Formula; Symmetry; Functional; Mean V-site bond distance (CN = 8) [Å]
Hf2V; C2/m; PBEsol; 2.792